Calculated properties

Compound  Space group  Case  Functional  Remark  Result  observed
rocksalt lanthanum monosulfide  Fm-3m  -  r2SCAN meta-GGA  -  calculated VBM–CBM gap 0.00 eV  band gap = 0 eV (a metal, no gap)
Zr8Ga4CN3  P-3m1  neutral vacancy on the zirconium sublattice (VZr) (site 4 of 4), 48-site supercell  HSEsol  -  density of states within about 0.4 eV of the Fermi energy 0.289 states/eV per atom  -
alpha-Cs2CdI4  P21/m  In substituting for Cd, 1 in 4  HSE06 hybrid DFT  -  calculated maximum gap around the Fermi energy 1.693 eV; calculated E_gap (HOMO-LUMO) 0.926 eV; net magnetic moment of the simulation cell (spin only) 1 μ_B; largest local magnetic moment (spin contribution) 0.287 μ_B  -
YLuGe2O7  C2  -  r2SCAN meta-GGA  -  θ_D^el 419.1 K  -
La2Pd4As3Te  C222  tin-for-arsenic substitution (SnAs) (5-fold site), substituted fraction x = 1/9  HSE06 hybrid DFT  -  density of states within about 0.4 eV of the Fermi energy 0.352 states/eV per atom  -
CdZnS2  Pmm2  neutral Cd vacancy (site 1 of 2), 24-atom cell, from the pure elements  PBEsol+D3(BJ)  doubtful: it includes the strain energy of another functional's geometry  formation energy E_f 4.13 eV  -
(100) TiSbTe surface  Immm  film 11.1 angstroms in thickness  r2SCAN meta-GGA  -  average nearest-neighbor distance ⟨d_NN⟩ 2.778 Å; slab thickness between the outermost nuclei 9.999 Å; minimum nearest-neighbour distance 2.603 Å  -
SrMgRh4  F-43m  -  mBEEF  -  density of states within about 0.4 eV of the Fermi energy 0.964 states/eV per atom  -
Sr2Pd4CuGe3  P-4m2  neutral antisite germanium on the palladium sublattice (GePd) (site 3 of 3), 30-site supercell  HSE06 hybrid DFT  -  density of states within about 0.4 eV of the Fermi energy 0.394 states/eV per atom  -
MgCu2SiS4  Pmn2_1  tungsten-for-magnesium substitution (WMg), substituted fraction x = 1/4  HSE06 hybrid DFT  -  a-axis lattice constant 7.490 Å; cell parameter along the b axis 6.525 Å; lattice parameter c 6.158 Å; average of the 4 shortest interatomic distances from the doping site 2.379 Å; change in average atomic volume -0.867 %  -
rubidium iodate  Pmn2_1  phosphorus-for-oxygen substitution (PO) (2-fold site), substituted fraction x = 1/24  PBEsol+D3  doubtful: it includes the strain energy of another functional's geometry  substitution energy 4.85 eV  -
WCoNi2  I4/mmm  copper-for-nickel substitution (CuNi), substituted fraction x = 1/18  DFT (PBEsol)  -  substitution energy 0.58 eV  -
CdGa2HfO6  P-3m1  -  r2SCAN meta-GGA  -  cell volume per atom 11.7 A^3/atom  -
InGaPAs  Pmm2  -  Hartree-Fock  -  calculated maximum gap around the Fermi energy 6.528 eV; calculated E_gap (HOMO-LUMO) 6.528 eV  -
Pt5Ni4  -  (001) film, about 8 Å thick ({210} on the underlying cubic axes), with Cu for the outermost Ni  MVS  doubtful  work function φ 4.61 eV  -
HfSSe  C2/c  two-dimensional structure, 2-layer stack  DFT-LDA  doubtful  CBM effective mass 0.35 mₑ  -
eta2-AlCu  -  neutral vacancy on the aluminum sublattice (VAl) (next to 6 Al and 6 Cu), aluminum-rich, 30 atoms/cell  rev-vdW-DF2  doubtful: it includes the strain energy of another functional's geometry  formation energy E_f 0.81 eV  -
InGa5Al2As8  C2  -  PET-OMat-S (machine-learned potential)  -  Hill shear modulus 36.05 GPa; VRH Young's modulus 89.89 GPa; Γ-point frequency of the computational cell's topmost phonon branch 336.5 1/cm; mixing enthalpy with respect to I-42m In3AlAs4 and I-42m Ga3AlAs4 6.899 meV atom⁻¹; Voigt-Reuss-Hill Poisson ratio ν_VRH 0.247; Vickers hardness H_V from an empirical formula 5.444 GPa  -
Sn3PtS5Te3  Cm  In substituting for Sn (site 1 of 3), 1 in 6  rVV10  -  density of states within about 0.4 eV of the Fermi energy 0.253 states/eV per atom  -
Cu3AsSe4  P-43m  silicon-for-arsenic substitution (SiAs), substituted fraction x = 1/8  r2SCAN meta-GGA  -  a-axis lattice constant 5.545 Å; average of the 4 shortest interatomic distances from the doping site 2.328 Å; change in average atomic volume -0.583 %  -
V2PdAgS4  P-3m1  -  DFT (PBEsol)  -  density of states within about 0.4 eV of the Fermi energy 0.403 states/eV per atom  -
(001) scheelite-type potassium pertechnetate surface  -  film 9.4 angstroms in thickness  DFT-LDA  doubtful: it includes the strain energy of another functional's geometry  surface energy 0.30 J/m2  -
Sc2Ga3AlN6  P2/m  -  B1WC  -  calculated maximum gap around the Fermi energy 1.549 eV; calculated E_gap (HOMO-LUMO) 1.549 eV  -
(100) WPtNi2 surface  I-4m2  film 5.5 angstroms in thickness  vdW-DF-C09  -  density of states within about 0.2 eV of the Fermi energy 1.035 states/eV per atom  -